With DFT (LDA), we obtain for Y3C2Br (space group P-3m1, No. 164) (+1.5% isotropic strain within the (0001) plane) (remark: doubtful: the gap is so narrow that the bands may be crossed or inverted) a calculated band gap of 0.12 eV.

Calculations on a nanosheet of BiSbSe2Te with DFT-PBE yield an ionization energy of 5.65 eV.